{"formula": "CoSi2", "sg": "Fm-3m", "case": "cleavage through a sheet of Sb on Si sites in the (111) plane, fluorite-type structure, 2.05 Sb per nm² or 1 per 4 primitive cells of the plane, neutral cell, cut between atomic planes 1.53 Å apart, with Si outermost on both sides", "xc": "r²SCAN+rVV10 on r²SCAN geometries", "remark": "not checked against measurements", "relaxed ΔW_sep per Sb atom (bulk-to-surface E_seg, negative if embrittling) [eV]": -2.30, "relative change in relaxed work of separation with respect to the pure crystal [%]": -19.6, "energy per unit cross-sectional area to cleave into two relaxed surfaces [J m-2]": 3.09}